First-principles data

fluorinated monoclinic HfO2(-111), with 18.3 F per nm², surface Hf atom (bonded to 4 F and 4 O; 2.2 Å below the adsorbate-free surface's top heavy atom) beside intact adsorbed W(CO)6, coverage 0.76 per nm²
functional: r²SCAN ΔSCF on r²SCAN+rVV10 geometries
remark: its lab check passed, but had no case like this; the surface is metastable, as it has a lower form; its calibration, in a metal, may not carry over; a bond of the surface opens; less sure, as electrons probably drifted into a level that the hole pulls down; less sure for a transition metal in a compound
E_B(Hf 4f7/2) (adsorbate-free surface E_vac = 0, calibrated to one experimental line): 24.79 eV